Computed values

Task: estimate the G0W0@ωB97X-D3(BJ)//ωB97X-D3(BJ) result for gaseous SiBr3I (name: tribromoiodosilane).
Answer: ionization energy of occupied level 7, counted from the highest, degenerate levels grouped 17.2 eV

Q: What does RPBE//rev-vdW-DF2 give for CoH(PF3)4(ads) on CoSi2(111) (Si-term., 4.0 CH3/nm² preadsorbed) (surface cell area 1.49 nm²) (remark: the same calculation in rev-vdW-DF2 missed its lab check on clean surfaces)?
A: The adsorption energy ΔE_ads (exothermic negative) is 0.70 eV and the change in adsorption energy relative to the clean surface (positive = weaker binding) is 0.44 eV.

Q: What does r2SCAN meta-GGA give for hcp Ru (11-23)[1-100] symmetric tilt grain boundary containing Cr (segregation site: most open Ru, boundary area per solute atom = 0.83 nm²) (remark: this method missed its lab check)?
A: The impurity segregation energy with respect to the substitutional position in bulk Ru (negative = attractive) is -0.35 eV.

Task: estimate the transition-state theory on PBEsol result for a single Hf adatom at an A step (with a square microfacet) of Rh(111) (remark: the same calculation in r2SCAN+rVV10 missed its lab check on barriers).
Answer: step-edge diffusion hop rate per path along the lower side of the step at 25 °C 51000 s⁻¹, step-edge diffusion hop rate per path along the lower side of the step at 100 °C 1.7e+06 s⁻¹, step-edge diffusion hop rate per path along the lower side of the step at 250 °C 9.6e+07 s⁻¹ and step-edge diffusion hop rate per path along the lower side of the step at 400 °C 9e+08 s⁻¹

Task: estimate the LAK on r²SCAN geometries result for an In atom (bonded to 6 O; 3.65 Å from the defect) (the higher in coupling of 2 such) at interstitial H (charge -1; as H on metal; nearest metals Ga at 1.6 Å, Ga at 2.9 Å, In at 3.0 Å, Zn at 3.5 Å and Ga at 3.5 Å) in a-In–Ga–Zn–O with cation ratio In:Ga:Zn = 3:2:1 (remark: such values missed their lab check, which had only other elements; a learned potential made the glass; usually not the lowest form at this charge).
Answer: ¹¹⁵In C_Q 206 MHz

Q: What does BEEF-vdW on rev-vdW-DF2 geometries give for an ordered monolayer of the phosphonic acid C18H39O3P (R-PO(OH)2 → RPO3H* + H*, R = octadecyl, H* on a surface anion) on uncoated rutile-phase GeO2(110) (coverage 4.2 molecules nm⁻², 3 per surface cell) (remark: not checked against measurements; sensitive to the slab's thickness; not every molecule is bonded to the surface; protons moved, so the layer isn't quite the equation's product)?
A: The ΔE_rxn per molecule (vs uncoated surface + gas, negative if favourable) is -2.92 eV.

Q: What does r2SCAN meta-GGA give for Ti-doped m-Hf0.25Zr0.75O2 (P21/c), 6.25 cat% Ti (fully relaxed Zr23Hf7Ti2O64 supercell, one special quasi-random structure) (remark: not checked against measurements)?
A: The smallest of the three pseudocubic lattice parameters is 5.125 Å, the bpc (apc ≤ bpc ≤ cpc) is 5.194 Å and the pseudocubic long-axis length is 5.314 Å.

Task: estimate the transition-state theory on HSE06-D3(BJ)//r²SCAN+rVV10 result for the reaction O-TiCl3* + H2O → O-TiCl2(OH)* + HCl (co-reactant's ligand exchange; following O-H* + TiCl4 → O-TiCl3* + HCl; the grafted Ti is bonded to two O and one OH of the surface) on hydroxylated monoclinic ZrO2(001), with 7.5 bridging OH per nm² (1.07 nm² cell) (remark: r2SCAN+rVV10 missed its lab check on barriers; a lower path may exist; the barrier may be largely the molecule's release from another site).
Answer: log10 of the reaction rate per free site (s⁻¹) from the gas phase at 1 Torr and 300 °C -3.7, log10 of the reaction rate per free site (s⁻¹) from the gas phase at 1 Torr and 400 °C -3.0, log10 k for the surface reaction of the adsorbed reactant (k in s⁻¹, 100 °C) -9.9, log10 k for the surface reaction of the adsorbed reactant (k in s⁻¹, 200 °C) -5.2, log10 k for the surface reaction of the adsorbed reactant (k in s⁻¹, 300 °C) -2.2 and log10 k for the surface reaction of the adsorbed reactant (k in s⁻¹, 400 °C) 0.0

Q: What does HSE06 on r²SCAN geometries give for the 84 O atoms in amorphous In-Ga-Zn oxide (In:Ga:Zn = 1:3:6) (defect-free, quenched sample 6) (remark: such values missed their lab check; a learned potential made the glass)?
A: The mean abs(C_Q) of O-17 over all sites is 3.71 MHz, the mean absolute ¹⁷O quadrupolar coupling constant C_Q over the 38 sites coordinated by 3 metal atoms is 4.81 MHz and the mean absolute ¹⁷O quadrupolar coupling constant C_Q over the 46 sites coordinated by 4 metal atoms is 2.80 MHz.

Task: estimate the rev-vdW-DF2 result for the band of the bend of CH bonded to two C and Pt (mixed with the bend of CH bonded to two C and Ir; the 4th highest in wavenumber of 4 such; one mode per cell) at the reacting site after the step Pt(MeCp)Me3 → Pt(MeCp)Me2* + Me* on clean Ir(111) surface (cell area 1.0 nm²) (remark: such values missed their lab check in r2SCAN+rVV10; other bonds also changed, which the equation doesn't show; the product may have lower forms).
Answer: harmonic vibrational wavenumber ν̃ 840 cm-1

Task: estimate the HSE06 on r²SCAN geometries result for an In atom (bonded to 5 O; 3.00 Å from the defect) at an O vacancy holding one H (charge -1; as H on metal; the missing O was bonded to 1 In and 2 Ga; nearest metals Ga at 1.9 Å, Ga at 2.0 Å, In at 2.3 Å, In at 3.0 Å and Zn at 3.5 Å) in a-In–Ga–Zn–O with cation ratio In:Ga:Zn = 2:1:1 (remark: such values missed their lab check, which had only other elements; a learned potential made the glass; it may ionize in a larger cell; metals trap two of the electrons, and in HSE06 such forms are almost never as stable as charge +1).
Answer: ¹¹⁵In C_Q 166 MHz

Task: estimate the r2SCAN meta-GGA result for Cr on Hf's site in HfZrO4 (Pc) (net spin 1 μB at charge +1 and 2 μB at charge 0) (remark: such energies were too low in their lab check).
Answer: vertical emission energy for radiative capture of an electron by the defect in charge state +1 2.60 eV

Q: What does dielectric-dependent range-separated hybrid r²SCAN give for N on Se's site beside N on Se's site across the layer in free-standing monolayer 2H-MoSe2?
A: The thermodynamically stable charge state with the Fermi level at mid-gap is 0.00 e, the maximum stable charge state is 0.00 e and the q_min (stable charge states) is -2 e.

Q: What does transition-state theory on rev-vdW-DF2//r²SCAN+rVV10 give for the etch step *AlF + *O + HF(g) + HF(g) → *AlF-F + *O-H + HF(g) (HF splitting its H-F bond over AlF and O, with a second HF as the proton's relay) on amorphous Al2O3 with 7.2 F per nm² (at a site with one Al that starts bonded to F at 1.78, O at 1.80, O at 1.88, O at 1.88 and O at 1.88 Å, 1.11 nm² cell) (remark: not checked against measurements; a higher saddle may lie on the way; a lower path may exist; one patch of a glass that a learned potential made; one site of one small amorphous model; the products lie above the transition state; the surface is metastable, as it has a lower form)?
A: The log₁₀ of the surface reaction rate constant k (s⁻¹) from the adsorbed state at 25 °C is 4.6, the log₁₀ of the surface reaction rate constant k (s⁻¹) from the adsorbed state at 250 °C is 8.0 and the log₁₀ of the surface reaction rate constant k (s⁻¹) from the adsorbed state at 600 °C is 9.9.

Q: What does PBEsol ΔSCF on r²SCAN+rVV10 geometries give for a Cl atom (in Cl2Zr; bonded to Zr) of reacted ZrCl4 (split into Cl2Zr (on N and Si) and 2 × Cl (on Si)) on pristine β-Si3N4(10-10) (adsorbate coverage of 0.76 per nm²) (remark: not checked against measurements; other products may be lower)?
A: The chemical shift ΔEb of the chlorine 2p3/2 binding energy relative to chlorine bonded to zirconium in ZrCl4 vapour is -1.02 eV.

Task: estimate the r²SCAN on r²SCAN+rVV10 geometries result for reacted F2 (split into 2 × F (on Zn)) on fluorinated ZnO(10-10) surface of wurtzite, 11.9 F per nm² (adsorbate coverage of 0.75 per nm²) (remark: the surface is metastable, as it has a lower form; other products may be lower).
Answer: E_vac(with adsorbate) − E_vac(without adsorbate) -0.24 eV